Computed values

Cd3SnSe2Te2 (P4mm), on the lattice of Pb3SnSe2Te2; r²SCAN (remark: doubtful: a control may not isolate what it is meant to, or may not be quite as described); density of states within about 0.2 eV of the Fermi level 0.230 states/eV per atom
Ti6GaSi (P-6m2); PET-OMAD-S (machine-learned potential); shear modulus (Hill average) 50.94 GPa; Young's modulus (Hill average) 133.5 GPa; elastic constant C11 175.3 GPa; elastic constant C12 118.2 GPa; elastic constant C13 61.88 GPa; elastic constant C33 221.3 GPa
Co3AgCu2Au2 (R3m); GGA-PBEsol; density of states within about 0.2 eV of the Fermi level 1.054 states/eV per atom; spin polarisation near the Fermi level -68.77 %; largest spin moment on one atom 1.866 μB
TlRbLa2O4 (P-6m2); optB88-vdW; energy of formation -2.8 eV per atom
SrHSeBr (P63mc); AM05 (remark: without LO-TO splitting); top optical phonon 2348 cm⁻¹
B7NP6 (I-4m2); GFN1-xTB (tight binding); calculated smallest direct gap 2.086 eV
ScAlO3 (R-3c); GGA-PBEsol; energy of formation -3.3 eV per atom
ordered InSe0.5S0.5, 2D sheet; r²SCAN; mean distance to the nearest neighbour 2.590 Å; height between the outermost atoms 5.232 Å; lattice constant a 3.958 Å; mean distance from the In site to its 4 nearest neighbours 2.642 Å
Pb2CdSnS4 (Pmm2); r²SCAN; lattice constant a 4.073 Å; lattice constant b 5.855 Å; lattice constant c 8.231 Å; density 6.546 g/cm³; mean distance to the nearest neighbour 2.828 Å
Mn4NiIr3 (I4/mmm); MACE-MPA-0 (machine-learned potential); shear modulus (Hill average) 75.80 GPa; Young's modulus (Hill average) 203.0 GPa; elastic constant C11 374.8 GPa; elastic constant C12 67.14 GPa; elastic constant C13 192.9 GPa; elastic constant C33 235.2 GPa
Ta2V4FeIr (Pm), +1% uniaxial strain along [010], other dimensions held; r²SCAN; mean distance to the nearest neighbour 2.469 Å; shortest distance from Ir to its first shell of neighbours 2.684 Å; longest distance from Ir to its first shell of neighbours 2.777 Å
Ca2Al2Se3Te2 (P-3m1); rev-vdW-DF2; hole mass (harmonic mean over directions) 0.569 m_e
TiPtS2Te2 (P2/m); rev-vdW-DF2; energy of formation -0.7 eV per atom
Cd4Zn2S3Te3 (Cm); GGA-PBEsol (remark: doubtful: the gap is so narrow that the bands may be crossed or inverted); calculated smallest direct gap 0.098 eV
Cr2FeGaN (P4/mmm); HSE (remark: doubtful); bulk modulus 119 GPa
AgCuAl2S4 (I-42m), at 15 GPa; HSE; volume 17 Å³ per atom